{"compound": "Ca₂RuZn₆", "space_group": "No. 164", "system": "(0001) slab, d_slab = 11.6 Å", "method": "DFT-PBEsol", "density of states within about 0.2 eV of the Fermi level [states/eV per atom]": 0.502}
{"compound": "CrPd₃Au", "space_group": "No. 15", "system": "(001) slab, d_slab = 9.0 Å", "method": "DFT-HSE06", "remark": "not the ground state", "density of states within about 0.2 eV of the Fermi level [states/eV per atom]": 0.253, "spin polarisation near the Fermi level [%]": 18.38, "largest spin moment on one atom [μB]": 3.780}
{"compound": "FeN₂", "space_group": "No. 58", "system": "(010) slab, d_slab = 4.6 Å", "method": "DFT-r2SCAN", "density of states within about 0.2 eV of the Fermi level [states/eV per atom]": 0.343, "spin polarisation near the Fermi level [%]": 45.80, "largest spin moment on one atom [μB]": 1.784}
{"compound": "Ni₇In₃", "space_group": "No. 12", "system": "(010) slab, d_slab = 7.6 Å", "method": "BLYP", "density of states within about 0.2 eV of the Fermi level [states/eV per atom]": 1.018}
{"compound": "Ni", "system": "(110) slab, d_slab = 7.3 Å", "method": "WC", "density of states within about 0.2 eV of the Fermi level [states/eV per atom]": 1.739, "spin polarisation near the Fermi level [%]": -82.76, "largest spin moment on one atom [μB]": 0.785}
{"compound": "Hf₂WTiO₈", "space_group": "No. 44", "system": "(100) slab, d_slab = 10.0 Å", "method": "DFT-PBEsol", "density of states within about 0.2 eV of the Fermi level [states/eV per atom]": 0.260, "spin polarisation near the Fermi level [%]": 74.68, "largest spin moment on one atom [μB]": 0.772}
{"compound": "BaYPt₂", "space_group": "No. 123", "system": "(110) slab, d_slab = 7.5 Å", "method": "PBEsol+SOC", "remark": "doubtful", "density of states within about 0.2 eV of the Fermi level [states/eV per atom]": 0.558}
{"compound": "Cu₂SnP₂", "space_group": "No. 164", "system": "(101̄1) slab, d_slab = 11.8 Å", "method": "DFT (LDA)", "density of states within about 0.2 eV of the Fermi level [states/eV per atom]": 0.421}
{"compound": "Sc₄BBrCl₄", "space_group": "No. 12", "method": "r2SCAN+SOC", "density of states within about 0.2 eV of the Fermi level [states/eV per atom]": 0.420}
{"compound": "La₅ScZn₄", "system": "(110) thin film, approx. thickness 8 Å, Cd instead of the outermost Zn", "method": "DFT-HSE06", "density of states within about 0.2 eV of the Fermi level [states/eV per atom]": 0.747}
{"compound": "Ti₂CO", "system": "(110) thin film, approx. thickness 8 Å, Ni instead of the outermost Ti", "method": "DFT-HSE06", "density of states within about 0.2 eV of the Fermi level [states/eV per atom]": 0.242}
{"compound": "Cd₄HgO₅", "space_group": "No. 87", "system": "(001) slab, d_slab = 9.4 Å", "method": "PBEsol+D3(BJ)", "remark": "doubtful: the average over energy may be far from the value at the Fermi level itself, and can even change the other way", "density of states within about 0.2 eV of the Fermi level [states/eV per atom]": 0.326}